Simulation summary

Calculations on hexagonal Sr$_5$As$_3$ (P6$_3$/mcm) with r2SCAN+SOC yield a N(E) within ~0.4 eV of E$_F$ of 0.246 states/eV per atom.

With HSEsol, we obtain for Al substituting for B in Ta5B2Ge (I4/mcm) (25% Al) a N(E) within ~0.4 eV of E$_F$ of 0.286 states/eV per atom.

Calculations on the Va$_{\mathrm{O}}$ (q = 0) defect (next to 2 Co, 1 Fe and 1 Ni) in orthorhombic CoFeNiO$_4$ (Imma) (28-atom supercell, referenced to the pure elements) with r2SCAN+rVV10 (remark: doubtful: it includes the strain energy of another functional's geometry) yield a formation energy of 6.20 eV.

With rev-vdW-DF2, we obtain for the Va$_{\mathrm{Mo}}$ (q = 0) defect (site 3 of 4) in trigonal Mo$_4$SSe$_5$Te$_2$ (P3m1) (36-atom supercell, referenced to the pure elements) (remark: doubtful) a formation energy of 5.19 eV.